GGA-PBE predicts that the (1 1 0) facet of lanthanum monoxide [#225] (5.4 Å slab) has a WF of 2.36 eV.
GGA-PBEsol gives a (001)-oriented film of nickel monogermanide (thickness: approx. 12 Å) a WF of 4.45 eV.
LDA predicts that the (1 1 0) facet of MoSi2-type FeAl2 (6.3 Å slab) (remark: doubtful) has a WF of 4.64 eV.
GGA-PBE predicts that the (100) surface of rutile VO2 [P42/mnm] (9.2 Å film) has a WF of 5.80 eV. In the lab, VO2 (P21/c) shows a work function of 4.81 eV.
GGA-PBE gives a free-standing 2D crystal of Sn2Ge2S4TeSe3 (remark: doubtful) a WF of 5.42 eV.
vdW-DF-cx predicts that a (100) film of GaAl3 (about 13 Å thick ({211} on the underlying cubic axes), with In for the outermost Ga) has a WF of 4.06 eV.
GGA-PBE predicts that the (1 0 0) facet of BaNi2P2 [#139] (5.9 Å slab) has a WF of 3.28 eV.
GGA-PBEsol predicts that the (0 0 1) facet of WGeSi [#12] (12.1 Å slab) has a WF of 4.91 eV.
r²SCAN gives the (1 1 0) facet of AuInSn2 [#123] (4.8 Å slab) a WF of 4.26 eV.
GGA-PBEsol gives bromine-site selenium in a sheet of hafnium nitride bromide (1-in-8 replacement) (remark: doubtful) a WF of 5.93 eV.
GGA-PBEsol predicts that the (0 1 0) facet of FeNiB2 [#31] (20.8 Å slab) (remark: doubtful) has a WF of 4.54 eV.
LDA predicts that a (100)-oriented film of SnGeO4 (thickness ≈ 10 Å, indexed as {110} in the underlying tetragonal cell, S substituted for the outermost O) has a WF of 6.06 eV.
AM05 gives the (0 0 1) facet of Ag2CuAl2 [#71] (13.6 Å slab) a WF of 4.01 eV.
GGA-PBEsol gives the (11-20) surface of TiW3Al2C2 [P3m1] (4.5 Å film) a WF of 3.93 eV.
rev-vdW-DF2 predicts that a sheet of ZrTaS2Se2 [Pm] (3 layers) (remark: doubtful) has a WF of 5.37 eV.
r²SCAN gives the (1 0 0) facet of Y2Sc2InN5 [#12] (14.3 Å slab) a WF of 3.33 eV.